With LDA, we obtain for Nb₂SrBa₃O₉ (space group P-3m1) ((0001) in-plane biaxial strain of +2.4%) an energy relative to the unstrained cell of 9.539 meV/atom and a mean in-plane stress, positive in tension of 4.236 GPa.

Calculations on Pt₆ScY₂Ca₃ (space group C2) with PBEsol yield a volume of 21 Å³ per atom.